PBEsol gives Be₂N in P3̄m1 an enthalpy of formation of -0.49 eV atom⁻¹.

r2SCAN+rVV10 gives FeNiCuKrS₄ in P2₁/c an enthalpy of formation of -0.37 eV atom⁻¹.

r2SCAN+rVV10 predicts that GeSi₂Se₆ in Fdd2 has an enthalpy of formation of -0.44 eV atom⁻¹.

r²SCAN gives NiSc₂Ca in P2₁/m an enthalpy of formation of -0.23 eV atom⁻¹.

r2SCAN+rVV10 predicts that TaGa₂Cu₂Se₅ in R3̄m has an enthalpy of formation of -0.40 eV atom⁻¹.

r2SCAN+rVV10 predicts that ZrSc₂Y₂P₃ in Ama2 has an enthalpy of formation of -1.32 eV atom⁻¹.

r2SCANh predicts that Ni₄MnTi₂Sb₄ in I4̄2m has an enthalpy of formation of -0.52 eV atom⁻¹.

r2SCAN+rVV10 gives MoSiO₅ in P2₁ an enthalpy of formation of -2.49 eV atom⁻¹.

r2SCAN+U predicts that Mo₁₂CoZn₇Cd₄O₄₈ in P1 has an enthalpy of formation of -1.86 eV atom⁻¹.

r²SCAN predicts that CaAlSn5 in P-3m1 has an enthalpy of formation of -0.21 eV atom⁻¹.

r²SCAN gives Ni₃CoMg₂ in R3̄m an enthalpy of formation of -0.11 eV atom⁻¹.

r²SCAN gives IrFeV₂ in P4/mmm an enthalpy of formation of -0.26 eV atom⁻¹.

r2SCAN+rVV10 gives Pb₃Se₂Cl₂ in C2/m an enthalpy of formation of -0.94 eV atom⁻¹.

r²SCAN predicts that Mn3Zn2Ge5 in Cmcm has an enthalpy of formation of 0.03 eV atom⁻¹.

r²SCAN predicts that Hf₂SrBaN₄ in P4mm has an enthalpy of formation of -1.58 eV atom⁻¹.

r²SCAN predicts that L10 NiPd in P4/mmm has an enthalpy of formation of 0.04 eV atom⁻¹.

r²SCAN predicts that In₅Pd₇ in P1̄ has an enthalpy of formation of -0.56 eV atom⁻¹.

r2SCAN+rVV10 predicts that ZrAs2O5 in P-1 has an enthalpy of formation of -2.24 eV atom⁻¹.

r²SCAN predicts that Os₂Si in Pnma has an enthalpy of formation of -0.20 eV atom⁻¹.

r2SCAN+rVV10 predicts that Sc₂Zn₃LiS₆ in R3m has an enthalpy of formation of -1.51 eV atom⁻¹.

r2SCAN+U+rVV10 gives Mo₂NiO₇ in Pnna an enthalpy of formation of -1.75 eV atom⁻¹.

r²SCAN gives Ba3La2Sb4 in P63/mcm an enthalpy of formation of -1.10 eV atom⁻¹.

r2SCAN+U predicts that Cr₂Ni₃O₆ in C2/m has an enthalpy of formation of -1.69 eV atom⁻¹.

r²SCAN predicts that Al₃YN₄ in Cm has an enthalpy of formation of -1.44 eV atom⁻¹.

r²SCAN predicts that CuZr2N3 in R-3m has an enthalpy of formation of -1.37 eV atom⁻¹.

r2SCAN+rVV10 gives TaIrNiTe₂ in P6₃mc an enthalpy of formation of -0.26 eV atom⁻¹.

r²SCAN gives WCuO₃ in P1̄ an enthalpy of formation of -1.81 eV atom⁻¹.

HSE06+D3 gives SiN₂O₇ in P1̄ an enthalpy of formation of -0.94 eV atom⁻¹.

r²SCAN predicts that MgGa2C2 in P3 has an enthalpy of formation of -0.04 eV atom⁻¹.

r²SCAN gives Fe₈ScLuB₂ in P6/mmm an enthalpy of formation of -0.18 eV atom⁻¹.

r2SCAN+rVV10 predicts that Zn₃Cu₂S₄ in Cm has an enthalpy of formation of -0.70 eV atom⁻¹.

r2SCAN+rVV10 predicts that Cr₂Ni₂Se₅ in C2/m has an enthalpy of formation of -0.62 eV atom⁻¹.